{"compound": "an SnS-type monolayer of SnS", "system": "at -2% strain along the armchair axis with the other axis held, uniform polarization reversal at fixed lattice, s is the path length over all atoms", "method": "r2SCAN+rVV10", "remark": "not checked against measurements", "energy relative to the start at s = 0.13 Å [meV per 4-atom cell]": 16.8, "energy relative to the start at s = 0.25 Å [meV per 4-atom cell]": 46.0, "energy relative to the start at s = 0.41 Å [meV per 4-atom cell]": 65.0, "energy relative to the start at s = 0.54 Å [meV per 4-atom cell]": 59.5, "energy relative to the start at s = 0.63 Å [meV per 4-atom cell]": 56.6}